Simulation summary

vanadium(V) oxyfluoride (P2_1/c) | r2SCAN and r2SCAN+rVV10 | highest longitudinal-optic (LO) polar mode frequency 1148 cm^-1
SrCaSn2O6 (Pmn2_1) | r2SCAN (remark: without LO-TO splitting) | highest phonon wavenumber at q = 0 (without LO–TO splitting) 737 cm^-1
ZnGa2Se2S2 (C2) | r2SCAN | specific heat capacity at constant volume c_V (T = 298 K) 0.375 J/(g K)
beta-zinc oxalate | r2SCAN | formation energy relative to the convex hull 81 meV atom⁻¹ | cohesive energy of the solid 5.34 eV per atom | crystallographic density D_x 3.50 g/cm^3
MnPt3O6 (Cmmm) | r2SCAN+U | root mean square displacement (RMSD) of Mn along the crystallographic a axis at 298 K 0.101 Å | √⟨u_b²⟩ of Mn at 298 K 0.075 Å | rms thermal displacement of Mn atoms parallel to c at 298 K 0.073 Å | root mean square displacement (RMSD) of Pt along the crystallographic a axis at 298 K 0.049 Å | √⟨u_b²⟩ of Pt at 298 K 0.050 Å | rms thermal displacement of Pt atoms parallel to c at 298 K 0.053 Å
Cs2KVF6 (R-3m) | r2SCAN+U and HSE06 | static dielectric constant 6.8
CoTeO4 (P2/m) | r2SCAN+U+rVV10 | Co-projected mean phonon frequency 204 cm^-1 | Te-projected mean phonon frequency 237 cm^-1 | O-projected mean phonon frequency 467 cm^-1
manganese(II) thiocyanate (C2/m) | r2SCAN+rVV10 | root-mean-square displacement of Mn along one axis at 298 K 0.150 Å | root-mean-square displacement of C along one axis at 298 K 0.134 Å | root-mean-square displacement of N along one axis at 298 K 0.152 Å | root-mean-square displacement of S along one axis at 298 K 0.139 Å
BaSrLaWO6 (P-1) | r2SCAN+U | root mean square displacement (RMSD) of Ba along the crystallographic a axis at 298 K 0.094 Å | √⟨u_b²⟩ of Ba at 298 K 0.097 Å | rms thermal displacement of Ba atoms parallel to c at 298 K 0.085 Å | root mean square displacement (RMSD) of Sr along the crystallographic a axis at 298 K 0.115 Å | √⟨u_b²⟩ of Sr at 298 K 0.106 Å | rms thermal displacement of Sr atoms parallel to c at 298 K 0.128 Å
NbS2Br2 (P-1), electrons in the conduction band | HSE06 + spin-orbit coupling | thermopower S with 1e+18 carriers/cm³ at room temperature -608 μV K⁻¹ | thermopower S with 1e+19 carriers/cm³ at room temperature -410 μV K⁻¹ | thermopower S with 1e+20 carriers/cm³ at room temperature -213 μV K⁻¹ | thermopower S with 1e+21 carriers/cm³ at room temperature -51 μV K⁻¹
Gd2Ge2O7 (Fd-3m) | r2SCAN | root-mean-square displacement of Gd along one axis at 0 K 0.032 Å | root-mean-square displacement of Ge along one axis at 0 K 0.032 Å | root-mean-square displacement of O along one axis at 0 K 0.051 Å
La3O3S (R-3) | r2SCAN | formation energy relative to the convex hull 20 meV atom⁻¹ | cohesive energy of the solid 6.65 eV per atom | crystallographic density D_x 5.58 g/cm^3